Computed values

G0W0@r2SCAN (with r2SCAN's spin-orbit coupling added) gives tetragonal In$_{2}$CdSiAs$_{4}$ in I-42m, #121 a theoretical least direct gap by G0W0 with spin-orbit coupling of 0.92 eV and a theoretical excess of the least direct gap over the band gap by G0W0 with spin-orbit coupling of 0.00 eV. G0W0@r2SCAN (with r2SCAN's spin-orbit coupling added) gives Pb2Zn(BO3)2 in C2/m a theoretical least direct gap by G0W0 with spin-orbit coupling of 4.71 eV and a theoretical excess of the least direct gap over the band gap by G0W0 with spin-orbit coupling of 0.62 eV. G0W0@r2SCAN (with r2SCAN's spin-orbit coupling added) gives CaIn2O4 in Fd-3m a theoretical least direct gap by G0W0 with spin-orbit coupling of 4.10 eV and a theoretical excess of the least direct gap over the band gap by G0W0 with spin-orbit coupling of 0.00 eV. G0W0@r2SCAN (with r2SCAN's spin-orbit coupling added) gives monoclinic HfSe$_{2}$S in P2$_{1}$/m, #11 a theoretical least direct gap by G0W0 with spin-orbit coupling of 1.54 eV and a theoretical excess of the least direct gap over the band gap by G0W0 with spin-orbit coupling of 0.18 eV. G0W0@r2SCAN (with r2SCAN's spin-orbit coupling added) gives Ca6N2Te3 in R-3c a theoretical least direct gap by G0W0 with spin-orbit coupling of 3.29 eV and a theoretical excess of the least direct gap over the band gap by G0W0 with spin-orbit coupling of 0.00 eV. G0W0@r2SCAN (with r2SCAN's spin-orbit coupling added) predicts that tetragonal Al$_{2}$ZnGeN$_{4}$ in I-42m, #121 has a theoretical least direct gap by G0W0 with spin-orbit coupling of 4.65 eV and a theoretical excess of the least direct gap over the band gap by G0W0 with spin-orbit coupling of 0.02 eV. G0W0@r2SCAN (with r2SCAN's spin-orbit coupling added) predicts that hatchite (PbAgTlAs$_{2}$S$_{5}$) has a theoretical least direct gap by G0W0 with spin-orbit coupling of 2.39 eV and a theoretical excess of the least direct gap over the band gap by G0W0 with spin-orbit coupling of 0.22 eV. G0W0@r2SCAN (with r2SCAN's spin-orbit coupling added) gives Mg3ZnS4 in P3m1 a theoretical least direct gap by G0W0 with spin-orbit coupling of 4.51 eV and a theoretical excess of the least direct gap over the band gap by G0W0 with spin-orbit coupling of 0.00 eV.